Crystal, Space group, Case, Theory, Calculated band gap [eV]
AgZn5, Cmmm, -1.5% axial strain in the [010] direction, r2SCAN+rVV10, 0.00
Zn6Hg2S6TeSe, Imm2, -, HSE06, 1.63
Ag9Au, P4/m, -, r2SCAN+D4, 0.00
Ta2CrRu, Fm-3m, -, rSCAN, 0.00